DFT results

La2Pt2Ge3 [P21/m], Ca substituting for La (9-fold site), 1 in 8 / PBEsol / energy of substitution: 0.90 eV
Ta4Mn [I4/m], (110) surface, 10.2 Å film / HSE06 / WF: 4.19 eV
ScAuZnAl, (110) film, about 9 Å thick, with Hg for the outermost Zn / HSE06 / calculated energy gap: 0.00 eV
Ca6AgGa5 [Cmmm] / MACE-MPA-0 (machine-learned potential) / lowest optical phonon frequency at Γ (imaginary shown as negative): 40.87 cm⁻¹
trigonal CdCl$_{6}$CrTl [P312, no. 149], (11$\bar{2}$0) facet, d$_{slab}$ = 6.5 Å / PBEsol / magnetic moment: 0.33 Bohr magnetons per atom
orthorhombic CGa$_{2}$Ta$_{4}$ [Pbam, no. 55], (100) facet, d$_{slab}$ = 10.8 Å / HSE06 / WF: 4.18 eV
tetragonal BiNOTh$_{2}$ [I$\bar{4}$m2, no. 119], (100) facet, d$_{slab}$ = 8.1 Å / PBEsol / calculated energy gap: 0.00 eV
triclinic CdPb$_{2}$S$_{6}$Sn$_{3}$ [P$\bar{1}$, no. 2], In substituting for Cd, 1 in every 4 substituted / SOGGA (remark: doubtful: it includes the strain energy of another functional's geometry) / energy of substitution: 0.09 eV